Calculated properties

Task: estimate the rev-vdW-DF2 result for substitutional Br at the Rh site 2.3 Å below the Al/Rh-terminated RhAl(110) surface (remark: this method missed its lab check on pure metals; metastable, as the impurity lies over 1 eV lower away from the site).
Answer: substitution energy (Br taken from gaseous HBr minus ½ H2, Rh returned to solid Rh) 4.64 eV and segregation energy (from the like site 4.3 Å deep, negative if this site is favored) -1.17 eV

Task: estimate the rev-vdW-DF2 result for one Ru atom filling a single Ta vacancy 4.0 Å beneath the Al-terminated (110) facet of Al₃Ta (remark: this method missed its lab check on pure metals).
Answer: substitution energy (Ru taken from solid Ru, Ta returned to solid Ta) 0.02 eV

Task: estimate the BEEF-vdW on rescaled rev-vdW-DF2 geometries result for substitutional Mo at the Ni site 0.2 Å below the Al/Ni-terminated NiAl(110) surface (remark: the same calculation in rev-vdW-DF2 missed its lab check on pure metals).
Answer: substitution energy (Mo taken from solid Mo, Ni returned to ferromagnetic solid Ni) 1.76 eV and segregation energy (from the like site 4.2 Å deep, negative if this site is favored) 0.10 eV

Q: What does rev-vdW-DF2 give for substitutional N at the Ir site 2.3 Å below the Al/Ir-terminated IrAl(110) surface (N shifts off the site during geometry optimization) (remark: this method missed its lab check on pure metals)?
A: The substitution energy (N taken from gaseous NH3 minus 3/2 H2, Ir returned to solid Ir) is 3.26 eV and the segregation energy (from the like site 4.4 Å deep, negative if this site is favored) is -0.37 eV.

Task: estimate the RPBE on rescaled rev-vdW-DF2 geometries result for P substituting for one Mo atom at a depth of 1.4 Å in Mo(100) (remark: the same calculation in rev-vdW-DF2 missed its lab check on pure metals).
Answer: substitution energy (P taken from gaseous PH3 minus 3/2 H2, Mo returned to solid Mo) 0.06 eV and segregation energy (from the like site 4.6 Å deep, negative if this site is favored) -0.60 eV

Q: What does BEEF-vdW on rescaled rev-vdW-DF2 geometries give for I substituting for one Rh atom at a depth of 2.2 Å in Rh(111) (remark: the same calculation in rev-vdW-DF2 missed its lab check on pure metals)?
A: The substitution energy (I taken from gaseous HI minus ½ H2, Rh returned to solid Rh) is 2.11 eV and the segregation energy (from the like site 4.3 Å deep, negative if this site is favored) is -0.15 eV.

Task: estimate the RPBE on rescaled rev-vdW-DF2 geometries result for one Mn dopant at a first-layer Ir lattice site of the Ir(100) slab (remark: the same calculation in rev-vdW-DF2 missed its lab check on pure metals; the real surface reconstructs, unlike this one).
Answer: substitution energy (Mn taken from a free Mn atom, Ir returned to solid Ir) -3.99 eV and segregation energy (from the like site 3.8 Å deep, negative if this site is favored) -0.19 eV

Q: What does BEEF-vdW on rescaled rev-vdW-DF2 geometries give for B in place of one Ta atom 2.2 Å below the Ta(110) surface (remark: the same calculation in rev-vdW-DF2 missed its lab check on pure metals; a host atom moved far off its site)?
A: The substitution energy (B taken from gaseous BH3 minus 3/2 H2, Ta returned to solid Ta) is 0.29 eV and the segregation energy (from the like site 4.6 Å deep, negative if this site is favored) is -0.65 eV.